Computed values

formula & symmetry & case & functional & remark & result \\
\hline
Ce-alloyed polar Pca2₁ ZrO$_{2}$ with Ce on 12.5% of cation sites & - & (001) layer under equibiaxial strain of +2%, one Zr$_{28}$Ce$_{4}$O$_{64}$ special quasi-random cell, domain-wall-free switching through Pbcm with oxygen displaced across the cation layers & HSE06 on r2SCAN+rVV10 geometries & not checked against measurements & ΔE$_{sw}$ (switching barrier) 181.2 meV per formula unit \\
β-silicon nitride & - & complex of a Ti-on-Si substitution and an Al-on-Si substitution, charge 0, spin 1/2, about C1 symmetry, nucleus: Ti with 4 N at 1.83 to 1.89 Å, part of the defect, 4.48 Å from the atom with the most spin & DD-PBE0 on HSE06 geometries & transition-metal guests' couplings missed their lab check & A$_{iso}$(⁴⁷Ti) 0.02 MHz; axial component of the ⁴⁷Ti hyperfine tensor, (A∥ − a$_{iso}$)/2 -0.04 MHz \\
gaseous Rh(C5Me5)(CO) & - & name: carbonyl(pentamethylcyclopentadienyl)rhodium & G0W0@ωB97X-D3(BJ)//ωB97X-D3(BJ) & not checked against measurements; a ground state's spin is unsure & electron binding energy of occupied level 19, numbered downward from the highest with degenerate levels taken together 17.7 eV; electron binding energy of occupied level 20, numbered downward from the highest with degenerate levels taken together 20.1 eV; electron binding energy of occupied level 21, numbered downward from the highest with degenerate levels taken together 23.0 eV; electron binding energy of occupied level 22, numbered downward from the highest with degenerate levels taken together 24.4 eV; electron binding energy of occupied level 23, numbered downward from the highest with degenerate levels taken together 27.0 eV; electron binding energy of occupied level 24, numbered downward from the highest with degenerate levels taken together 33.2 eV \\
reaction TiCpCl3(g) + 7/6 Si3H8(g) → TiSi2(s) + 3/2 SiCl2(g) + 5/2 C2H4(g) + 13/6 H2(g) & - & - & ωB97M(2) with measured sublimation enthalpies and rev-vdW-DF2's formation energy of the solid & the same calculation in ωB97M-V missed its lab check & Δ$_{r}$H(298 K) 1.95 eV \\
MFM capacitor at V = 0 (film: Pca21 ZrO$_{2}$ (001), both electrodes: Re (0001)) & - & hcp rhenium constrained to the film's in-plane cell, film 8 cationic layers thick, one domain, sharp interfaces, polarization defined against the cubic fluorite parent & PBEsol on r2SCAN+rVV10 geometries & the same calculation in r2SCAN+rVV10 missed its lab check; the electrode is strained by up to 6.0%; includes any change in the interface's bonding & ΔΦ$_{B}$ for electrons (P away from electrode − P toward electrode) -0.83 eV \\
Mo(110), with half a layer of O in threefold hollows (2×1) & - & C atom (bonded to 2 H and 2 C; one of 2 alike) of intact adsorbed BuNH2, coverage 0.89 per nm² & r2SCAN ΔSCF on r2SCAN+rVV10 geometries & not checked against measurements & initial-state part of the C 1s shift (relative to C bonded to 2 H and 2 C in gaseous BuNH2, a mean over 2 such atoms, after adding the adsorbate-free surface's work function) 1.17 eV \\
amorphous indium gallium zinc oxide with an atomic ratio of In:Ga:Zn = 1:1:2 & - & Ga atom (neighbours O at 1.89, 1.94, 1.99 and 2.00 Å; H at 1.66 Å; nearest metal Zn at 3.14 Å; 1.66 Å from the defect) at an O vacancy with one H 2.2 Å away (charge -1; as H on metal; the missing O was bonded to 2 Ga and 1 Zn; the metals nearest to the vacant site are Ga at 1.6 Å, Zn at 1.7 Å, Ga at 2.7 Å, Zn at 3.1 Å and Zn at 3.2 Å) & r2SCAN & such values missed their lab check; a learned potential made the glass; metals trap two of the electrons, and in HSE06 such forms are almost never as stable as charge +1; includes a lasting rearrangement of the glass & quadrupole interaction constant C_Q of the ⁷¹Ga nucleus -10.0 MHz; η (EFG) 0.80 \\
indium phosphide & No. 216 & C_In at the P core of the 90° Shockley partial dislocation, Burgers vector 1/6⟨112⟩, line along ⟨110⟩, glide plane (111), core structure: glide set, with the double-period reconstruction, one defect per 16.7 Å of line & HSE06 on r2SCAN geometries & the same calculation in r2SCAN missed its lab check in Si & binding energy to the dislocation (positive = attractive) at a Fermi level 0.55 eV above the VBM 0.72 eV; binding energy to the dislocation (positive = attractive) at a Fermi level 1.35 eV above the VBM 1.77 eV \\